monoclinic HfO2 (P21/c), Lu on Hf's site next to a vacancy of O, on the O site with 3 Hf neighbours at a mean 2.08 Å, net spin 0 μB at charge +1 and 1 μB at charge 0, in a metastable form at charge 0
functional: DFT (r2SCAN)
remark: the host also self-traps holes; such energies were too low in their lab check
vertical photoluminescence energy for hole capture at charge 0: 1.93 eV
vertical photoionization energy for hole emission from charge state +1: 4.39 eV

amorphous Ga-Zn-O with Ga:Zn = 5:1, Zn atom (bonded to 4 O; 3.69 Å from the defect) at an O vacancy (charge +2; the missing O was bonded to 2 Ga and 1 Zn; nearest metals Ga at 2.0 Å, Ga at 2.1 Å, Zn at 2.5 Å, Ga at 3.6 Å and Zn at 3.7 Å)
functional: DFT (r2SCAN)
remark: not checked against measurements; a learned potential made the glass; without the cell's charged background, about 0.2 eV higher per unit of positive charge; with the core hole its sign may differ
initial-state contribution to the Zn 1s binding energy shift from the average over Zn atoms in the defect-free film: 0.12 eV
initial-state chemical shift of the Zn 1s XPS binding energy from the same atom's defect-free value: 0.52 eV

an extra Hf atom in amorphous Ta40W35Si25, relaxed from the largest voids, mean over sites
functional: PBEsol on r²SCAN geometries
remark: not checked against measurements; a learned potential made the glass
heat of solution relative to bulk Hf: 1.54 eV

hydroxylated monoclinic ZrO2(-111), with 4.5 bridging OH per nm², surface O atom (bonded to H and Zr, and to Si of the adsorbate; 0.1 Å above the adsorbate-free surface's top heavy atom) beside intact adsorbed SiH2I2, coverage 0.75 per nm²
functional: r²SCAN+rVV10
remark: at best metastable, as a reacted form is lower; a bond of the surface opens
bond distance R(O–H): 0.97 angstrom
bond distance R(O–Zr): 2.21 angstrom
O–Si(ads) bond length: 1.78 angstrom

pristine aluminum (111) substrate, Hf atom (bonded to 3 N and 5 C) of intact adsorbed HfCp(NMe2)3, surface coverage 0.91 nm⁻²
functional: r²SCAN on r²SCAN+rVV10 geometries
remark: the hole is probably overscreened in this small cell; a charge-transfer final state, so the main line may lie higher
q_Bader(Hf) with the core hole (hole charge included): 2.07 e
screening electrons gained by the adsorbate with the core hole (Bader count, which overstates charge transfer): 0.84

atomic C adsorbed on Al/Co-terminated CoAl(110)
functional: r²SCAN+rVV10//rev-vdW-DF2
remark: the same calculation in rev-vdW-DF2 missed its lab check; the slab's lower magnetic state isn't used
reaction energy of formation from gaseous CH₄ and gaseous H₂: 1.50 eV

the reaction SiH3N(CH3)2* → SiH2N(CH3)2* + H* on Ru/Si-terminated CsCl-type RuSi(110) precovered with 4.1 N(CH3)2 per nm², 0.97 nm² cell
functional: optB88-vdW//rev-vdW-DF2
remark: the same calculation in rev-vdW-DF2 missed its lab check on clean surfaces' barriers; the surface itself rearranges; the layer rearranges into a higher form than its reference, and a lower one may exist; an earlier saddle may be higher; the top lies below the separated reactants or products
transition-state energy relative to the gas-phase reactant: -0.93 eV
ETS(covered) − ETS(clean), both relative to the gas phase: 0.90 eV

amorphous In-Zn oxide (In:Zn = 1:1), O atom (bonded to 2 In and 2 Zn; 3.21 Å from the defect) at an O vacancy with one H 4.6 Å away (charge -1; as H on metal; the missing O was bonded to 3 In and 1 Zn; the metals nearest to the vacant site are In at 1.7 Å, In at 2.3 Å, In at 2.5 Å, In at 2.5 Å and Zn at 3.5 Å)
functional: LAK on r²SCAN geometries
remark: such values missed their lab check; a learned potential made the glass; it may ionize in a larger cell; metals trap two of the electrons, and in HSE06 such forms are almost never as stable as charge +1; the sign means little, as η is near 1
oxygen-17 quadrupolar coupling C_Q: -1.21 MHz

beta-Ga₂O₃ (C2/m, no. 12), P(O) defect, at the O site with 3 Ga neighbors (average distance 1.87 Å), spin moment 1 μB in the +2 charge state and 0 μB in the +1 charge state, with the +2 charge state in a metastable structure
functional: hybrid DFT (HSE06)
remark: one charge is never the lowest (negative U); the host also self-traps holes; such energies were too low in their lab check
vertical photoluminescence energy for hole capture at charge +1: 0.09 eV
vertical photoionization energy for hole emission from charge state +2: 2.24 eV

the reaction Al(N(CH3)2)2(acac)* → Al(N(CH3)2)(acac)* + N(CH3)2* on Al/Cu-terminated θ-CuAl2(101), acac: acetylacetonate
functional: r²SCAN+rVV10//rev-vdW-DF2
remark: the same calculation in rev-vdW-DF2 missed its lab check
activation barrier relative to the adsorbed reactant: 0.15 eV
transition-state energy relative to the gas-phase reactant: -2.42 eV

c-In₂O₃, Tc(In) defect, charge +2, spin 1, on the In site with 6 O at a mean 2.19 Å, about C2 symmetry, nucleus: In with 6 O at 2.15 to 2.34 Å, 3.4 Å from the atom with the most spin, mean of 2 alike
functional: DD-PBE0 on HSE06 geometries
e²Qq/h of ¹¹⁵In: 199 MHz
spin density integrated over the atom's Voronoi cell: 0.007 electrons

clean β2(2×4) reconstruction of InAs(001), reaction AsH2C(CH3)3(g) → AsHC(CH3)3* + H* (dissociative adsorption) at the two atoms of one dimer (bare As and bare As), outermost-layer dimer, 2.96 nm² slab cell
functional: RPBE//r²SCAN+rVV10
remark: r2SCAN+rVV10 missed its lab check on barriers; the adsorbed state is at another site
barrier height referenced to the adsorbed state: 1.32 eV

gas-phase protolysis PtH(MeCp)(CH3)2 + H2 → PtH2(MeCp)(CH3) + CH4
functional: transition-state theory with Eckart tunneling on ωB97M-V//ωB97X-D3(BJ)
remark: this method missed its lab check on rates; part of the path wasn't followed, so the barrier may be higher
log10 k_HPL at 100 °C (k in cm³/molecule/s): -38.4
log10 k_HPL at 200 °C (k in cm³/molecule/s): -32.8
log10 k_HPL at 300 °C (k in cm³/molecule/s): -29.2
log10 k_HPL at 400 °C (k in cm³/molecule/s): -26.6

InAs:Pb (F-43m, [Pb] = 1.1×10²¹ cm⁻³, 6.25% of the In sublattice), periodic doping, neutral charge state, lattice vectors held at pristine r2SCAN+rVV10 values, SOC off
functional: HSE06 on r²SCAN geometries
remark: not checked against measurements; its carriers are neither clearly free nor bound
electron–dopant scattering potential (rms matrix element × cell volume) for states 1.03 Å⁻¹ apart and 1.19 eV from the band edge: 190 eV Å³

non-crystalline InGaZnO₄ carrying 6.9 OH per nm² of surface, O atom (in C2H7O3Sn; bonded to C and Sn, and to In of the surface) of the adsorbed product of the step O-Sn(OMe)3* + H2O → O-Sn(OH)(OMe)2* + MeOH (earlier: Sn(OMe)4 monomer binds at O-H and loses OMe as MeOH), surface coverage 0.86 nm⁻²
functional: HSE06 ΔSCF on r²SCAN+rVV10 geometries
remark: not checked against measurements; one small patch, and a learned potential made the glass; the surface is metastable, as it has a lower form; the product may have lower forms
core-level O 1s binding-energy shift (relative to O bonded to C and Sn in gaseous Sn(OMe)4): -0.79 eV

cubic diamond (C), Y(C) defect, charge 0, spin 1/2, about Cs symmetry, nucleus: C with 4 C at 1.51 to 1.56 Å, 2.2 Å from the atom with the most spin, mean of 2 alike
functional: PBEsol on HSE06 geometries
isotropic ¹³C hyperfine coupling constant: 23.1 MHz
anisotropic ¹³C HFC A_aniso (A∥ = A_iso + 2A_aniso): 2.46 MHz
spin density integrated over the atom's Voronoi cell: 0.021 electrons